Crystal  Space group  Case  Theory  Remark  Result
amorphous Ga-Zn mixed oxide with a molar Ga-to-Zn ratio of 2:1  -  O atom (neighbours Ga at 1.86 Å (which has 4 O), Ga at 1.87 Å (4 O), Ga at 1.90 Å (5 O)), no defects, quench #6  r2SCAN  not checked against measurements; a learned potential made the glass  O 1s XPS binding energy shift (initial-state approximation) referenced to the mean of all O sites in the defect-free film 0.62 eV
Cl₂(ads) on clean Pd(111)  -  coverage 0.95 per nm², reacted: split into 2 × Cl (on Pd), 1 Cl-Cl bond opened  r²SCAN+rVV10  this method missed its lab check  E_ads for reactive adsorption from the gas phase (negative if exothermic) -4.22 eV
α-cristobalite SiO2(101) with 4.9 single silanols per nm²  -  band of the symmetric Si-C stretch of CH3 bonded to Si (mixed with the symmetric Si-O stretch of O bonded to two Si; one mode per cell) at the reacting site before the step O-SiMe3* + BCl3 → O-BCl2* + SiMe3Cl (earlier: SiMe3(NMe2) binds at O-H and loses NMe2 as HNMe2), 1.6 nm² cell  PBEsol  not checked against measurements; less sure, as it couples to atoms that were held; rough, from few k-points  infrared intensity per cell, sum of the two in-plane polarizations 9.0 km/mol
amorphous In-Zn oxide (In:Zn = 1:1)  -  O atom (bonded to 3 In; 2.93 Å from the defect) at interstitial H (charge +1; as a hydroxyl; nearest metals Zn at 2.5 Å, In at 2.6 Å, In at 2.6 Å, In at 2.7 Å and In at 3.1 Å)  r2SCAN  such values missed their lab check; a learned potential made the glass; includes a lasting rearrangement of the glass  ¹⁷O quadrupole coupling C_Q (eQV_zz/h) 5.49 MHz; electric field gradient asymmetry parameter 0.32
substrate-free HfO₂ film with a thickness of 8 cation layers, cut parallel to the (101) plane of the polar Pca21 crystal  -  top and bottom surfaces each with 5 adsorbed H₂O per 36 Å² cell, polar direction c  r²SCAN+rVV10  not checked against measurements  average Bader charge of H₂O coordinated to 1 cation on the positively polarized surface -0.01 e
α-Al₂O₃  -  N_O-Hf_Al, ground-state configuration in each charge state  r2SCAN  not checked against measurements  algebraically smallest eigenvalue of Pij, the elastic dipole tensor, in the 0 charge state (positive if the crystal expands) 16.8 eV; median of the three elastic dipole tensor eigenvalues for the defect with charge 0 (positive when the crystal tends to expand) 20.2 eV; largest eigenvalue of the defect force-dipole tensor at charge 0 (positive when the defect expands the lattice) 21.9 eV
dimerized Ge(100)-(2×1) slab with one Ge–SH and one Ge–H bond per dimer (all Ge–SH on the same side of the row)  -  band of the bend of SH bonded to Ge (the higher in wavenumber of 2 such; one mode per cell) at the reacting site before the step S-H* + HfCl4 → S-HfCl3* + HCl, lateral cell size 1.3 nm²  r²SCAN+rVV10  not checked against measurements  IR band intensity per simulation cell (electric field along the surface normal) 0.3 km/mol
amorphous 3:2:1 indium-gallium-zinc oxide  -  In atom (bonded to 6 O; 2.48 Å from the defect) at an O vacancy (charge +2; the missing O was bonded to 3 In and 1 Zn; nearest metals In at 2.3 Å, In at 2.3 Å, Zn at 2.5 Å, In at 2.5 Å and Ga at 3.4 Å)  HSE06 on r²SCAN geometries  such values missed their lab check, which had only other elements; a learned potential made the glass; includes a lasting rearrangement of the glass  indium-115 quadrupolar coupling C_Q 269 MHz
beta-Si3N4  P63/m  C on Si's site next to Ti on Si's site, charge -1, spin 1/2, about Cs symmetry, nucleus: N with 1 C at 1.34 Å, 1 Si at 1.71 Å and 1 Ti at 1.99 Å, 1.99 Å from the atom with the most spin  DD-PBE0 on HSE06 geometries  the sign means little, as η is near 1  ¹⁴N NQCC 3.24 MHz
bare Ir(111)  -  N atom (bonded to 2 C and Ta; N-C 1.45 Å, N-Ta 2.08 Å) of intact adsorbed Ta(NMe2)5, coverage 0.98 per nm²  RPBE ΔSCF on r²SCAN+rVV10 geometries  not checked against measurements; partly dissociated, with a bond stretched by over 18%; the hole is probably overscreened in this small cell; a charge-transfer final state, so the main line may lie higher  core-level N 1s binding-energy shift (relative to N bonded to 2 C and Ta in gaseous Ta(NMe2)5, a mean over 5 such atoms, after adding the adsorbate-free surface's work function) 0.21 eV
cubic CoSi  P2₁3  hydrogen hopping between interstitial positions, ignoring quantum-mechanical tunneling  r²SCAN+rVV10 + harmonic transition-state theory on rescaled r²SCAN geometries and vibrations  not checked against measurements; one hop wasn't confirmed by a DFT saddle, so a barrier may be higher  log₁₀ D (D in m²/s) at 100 °C -19.3; log₁₀ D (D in m²/s) at 400 °C -13.3; log₁₀ D (D in m²/s) at 800 °C -10.5; activation energy for diffusion from the Arrhenius slope at 400 °C 1.01 eV; log10 of the diffusion pre-exponential factor D0 (m²/s) at 400 °C -5.7
bare rutile TiO₂(110)  -  ordered monolayer of the thiol C2H6S (R-SH → RS* + H*, R = ethyl, H* on a surface anion), grafting density 2.61 molecules/nm², 1 per simulation cell  rev-vdW-DF2  sensitive to the slab's thickness; protons moved, so the layer isn't quite the equation's product  mean number of surface anchoring bonds 1 per molecule; molecule–substrate bond length d(S–Ti) 2.72 Å
H at the fcc Cu Σ19(331)[11̄0] symmetric tilt grain boundary  -  area per solute atom of 1.11 nm²  RPBE  only its sign in r2SCAN was checked against measurements  Rice-Wang change in cleavage work per impurity atom (negative when embrittling), impurity at its minimum-energy site on either cleaved surface -0.50 eV
interstitial O near the interface of orthorhombic Hf0.5Zr0.5O2(100) on amorphous SiO2  -  1.6 Å into the orthorhombic Hf0.5Zr0.5O2 from interface 2, bonded to 2 Hf + 1 O + 1 Zr at charge +2, bonded to 1 Hf + 2 Zr at charge -2  r2SCAN  one site in one model; includes a wider rearrangement of the stack; the defect moves or rebonds away from this site; the same calculation in HSE06 missed its lab check  trap energy above the o-Hf₀.₅Zr₀.₅O₂ valence band maximum, 0/-2 transition 1.33 eV
amorphous 3:1:1 indium-gallium-zinc oxide  -  O atom (of those within 4 Å) whose 1s level changes most at an O vacancy (charge +2)  r²SCAN with a full core hole  such values missed their lab check; a learned potential made the glass; some sites aren't minima in HSE06; some sites include a lasting rearrangement of the glass  averaged shift in the absorption threshold energy of the O K edge relative to the same atom without the defect, 4 sites bonded to 3 In -0.08 eV; averaged shift in the absorption threshold energy of the O K edge relative to the same atom without the defect, 4 sites bonded to 4 In -0.43 eV; average defect-induced shift in the absorption onset of the O K edge, same atom with and without the defect, for the 5 absorbing sites bonded to 1 In, 1 Ga and 1 Zn -0.44 eV; change in centroid energy of an atom's O K-edge absorption on introducing the defect, average of 34 sites -0.09 eV; shift in the centre of gravity of the O K-edge absorption with respect to the same atom in the absence of the defect, minimum across 34 sites -0.34 eV; shift in the center of gravity of the O K-edge absorption spectrum relative to the same atom in the defect-free structure, highest value among 34 sites 0.21 eV
amorphous In-Ga mixed oxide with a molar In-to-Ga ratio of 1:2  -  O atom (bonded to 3 In; 3.15 Å from the defect) at an O vacancy (charge +2; the missing O was bonded to 3 Ga; nearest metals Ga at 2.0 Å, Ga at 2.1 Å, Ga at 2.2 Å, In at 3.2 Å and Ga at 3.7 Å)  LAK on r²SCAN geometries  such values missed their lab check; a learned potential made the glass; includes a lasting rearrangement of the glass  ¹⁷O quadrupole coupling C_Q (eQV_zz/h) 5.13 MHz
Cl-covered Ru(101̄0) at a coverage of 4.4 Cl atoms/nm², starting from the clean surface  -  removal of one surface atom as Ru(g), lateral cell area of 0.92 nm²  RPBE//r²SCAN+rVV10  not checked against measurements; an upper bound; its electronic state is in doubt; r2SCAN+rVV10's magnetism here may be an artefact  removal energy at the easiest site found, with any ligands taken from the surface 7.00 eV
rhombohedral LaAlO₃  -  iron hopping between interstitial positions, path: the lowest for long-range travel along one line, charge +3  PBEsol  rough, as the host's stress is far from linear; a rival form or path lies close; the supercell may bias an open shell's anisotropy; not checked against measurements  strain derivative of the migration barrier for biaxial strain in the (001) plane (tensile positive) -190 meV/%; smallest signed change in migration barrier per unit tensile strain over all orientations, uniaxial stress along [100] -287 meV/%; maximum strain derivative of the migration barrier over orientations, uniaxial stress along [100] (tensile strain positive) 179 meV/%
Si–N bond cleavage in the silicon nitride cluster model Si(NHSiH₃)(NH₂)₂-NH₂ by two HF molecules in aqueous solution  -  associative mechanism, 3 additional explicit waters, preformed etchant complex at 1 mol/L  ωB97M-V/C-PCM//B3LYP-D4  this method missed its lab check; ωB97M-V's Si-N barriers are far below those from measured etch rates  effective activation Gibbs energy at 25 °C (maximum rise above the lowest preceding minimum, reactants and off-path minima included) 48.3 kJ/mol; per-bond log10 TST rate (rate in s⁻¹) for 1 M preassociated etchant at T = 25 °C 4.3
pre-reactive complex for the protonolysis reaction In(NH₂)Cl₂ + NH₃ → In(NH₂)₂Cl + HCl in the gas phase  -  in the singlet electronic state  ωB97X-D3(BJ)  -  length of the In–Cl bond that is cleaved in the reaction 2.34 Å; Mayer bond order for the indium–chlorine bond that undergoes cleavage in the reaction 0.94; length of the H–N bond that is cleaved in the reaction 1.02 Å; Mayer bond order for the hydrogen–nitrogen bond that undergoes cleavage in the reaction 0.96; In–N distance (bond formed in the reaction) 2.29 Å; bond order (Mayer) of the In–N bond formed on going from reactants to products 0.41
SiO2 on Si(001)  -  O atom (bonded to 2 Si at 1.59 to 1.65 Å with an angle of 168°; 3.1 Å from the defect's centre; 1.0 Å into the Si from the interface) at a Si dangling bond (backed by three Si, a model of the Pb1 centre) with added O (charge +1; 0.8 Å into the Si from the interface) in a stack  HSE06  one small model of the interface; the defect has rebonded away from its first site  O IAO charge (ground state) -0.91 e
rearranged form of hydroxylated tetragonal SrTiO3(001), SrO-ended, with OH that bridge two Sr and lattice OH, after replacing 0.8 OH per nm² by Cl  -  reaction OH(surface) + HCl(g) → Cl(surface) + H2O(g), 1.21 nm² cell  rev-vdW-DF2//r²SCAN+rVV10  not checked against measurements  mean energy change of the reaction on going from zero to this coverage -1.02 eV
Si₃N₄/GaN (polar faces)  -  N atom (bonded to 2 Si at 1.73 to 1.74 Å and 1 Ga at 1.88 Å; 2.9 Å from the defect's centre; 1.1 Å into the amorphous Si3N4 from the interface at the Ga face (0001) of GaN) at an N dangling bond (backed by two Si and one Ga) (charge -1; 1.3 Å into the amorphous Si3N4 from the interface at the Ga face (0001) of GaN) in a stack  HSE06 ΔSCF  atoms' shifts narrowly missed their lab check; one small model of the interface  N 1s core-level shift relative to the same atom in the defect-free structure -0.57 eV
single Ta adatom at a close-packed step on the Ni(100) surface  -  -  transition-state theory on r²SCAN+rVV10 with RPBE's prefactor  this method missed its lab check on barriers; the adatom is metastable, as it's lower once it enters or rearranges the surface  jump rate per path parallel to the step at its foot, 25 °C 7300 s⁻¹; jump rate per path parallel to the step at its foot, 100 °C 380000 s⁻¹; jump rate per path parallel to the step at its foot, 250 °C 3.4e+07 s⁻¹; jump rate per path parallel to the step at its foot, 400 °C 4.1e+08 s⁻¹
sphalerite-type AlN with Ga and Y occupying 8.33% and 8.33% of the cation sublattice, respectively  -  zero external stress, random alloy modelled by one Al₄₀Ga₄Y₄N₄₈ SQS  LDA  not checked against measurements  energy referenced to the wurtzite polymorph 49.3 meV per formula unit
interstitially incorporated Ir in amorphous GeS₂  -  Fermi level in the centre of the gap  PBEsol on r²SCAN geometries  not checked against measurements; a learned potential made the glass; no lower charge was tried; the guest binds to a flaw of the glass in some cells  stable charge state q -1 e
second transition state in the aqueous cleavage of the Si-Si bond of SiH3-SiH3 (a cluster model of silicon) by water  -  6 further explicit waters, in pure water, associative path; at this point: Si-Si breaks  B3LYP-D4/C-PCM  -  interatomic distance r(Si-Si) for the bond to the departing group 3.042 Å; imaginary frequency magnitude 50 cm^-1
gaseous ZrHCl  -  name: chlorohydridozirconium  binary-encounter-Bethe (BEB) theory on G0W0 levels//ωB97X-D3(BJ)  not checked against measurements  total electron impact ionisation cross-section at 50 eV 10.0 Å²; total electron impact ionisation cross-section at 70 eV 10.0 Å²; total electron impact ionisation cross-section at 100 eV 9.38 Å²; total electron impact ionisation cross-section at 200 eV 7.06 Å²; total electron impact ionisation cross-section at 500 eV 3.99 Å²; total electron impact ionisation cross-section at 1000 eV 2.38 Å²
Al(CH₃)₂F* → Al(CH₃)₂* + F* on Al/Ru-terminated RuAl(110)  -  -  RPBE//rev-vdW-DF2  this method puts whole depositions too far uphill  reaction energy for separately adsorbed reactants and products 0.58 eV
beryllium-doped ZrO₂ in the polar Pca2_1 phase, Be on 3.12% of cation sites with compensating V_O on 1.56% of O sites  -  (001)-oriented film at +2% epitaxial strain, biaxial, one Zr₃₁BeO₆₃ special quasirandom structure, uniform switching through the t-phase  r²SCAN+rVV10  not checked against measurements; the tetragonal structure is distorted  ΔE(reversed − initial), same dopant site occupancy 2.9 meV per formula unit; c-axis spontaneous polarization, half the polarization change on switching 40.5 μC/cm²
reaction Ni(iPr-amd)2(g) + 4 SiH2Cl2(g) → NiSi2(s) + 2 SiCl2(g) + 6 C2H4(g) + 4 HCN(g) + 5 H2(g) + 4 HCl(g)  -  iPr-amd: N,N'-diisopropylacetamidinate  r²SCAN+rVV10//rev-vdW-DF2  this method missed its lab check, putting depositions too far uphill  reaction energy (electronic) 18.59 eV; reaction free energy ΔG(T = 200 °C, pi = 1 bar for each gas) 5.52 eV; reaction free energy ΔG(T = 300 °C, pi = 1 bar for each gas) 3.17 eV; reaction free energy ΔG(T = 400 °C, pi = 1 bar for each gas) 0.81 eV
fluorine-doped silicate glass (SiOF) with 7 at% F (Si₃₆F₈O₆₈ supercell)  -  reaction Si-F + H2S → Si-SH + HF of one molecule with one Si-F bond, at one 1.58 Å bond picked for a low transition state, with the attacked Si bonded to 1 F and 3 O, and the leaving F to 1 Si, in the product  r²SCAN+rVV10  the glass is a bond-switching model  Bader atomic charge Q of the attacked silicon centre 3.14 e; q_Bader(S of the molecule) -0.66 e